Calculated properties

At the r2SCAN level, PbCs4O4 (space group P-1) shows a formation energy per atom of -1.36 eV atom⁻¹.
According to r2SCAN, Ta2Hf2O9 (space group P-1) has a formation energy per atom of -3.40 eV atom⁻¹.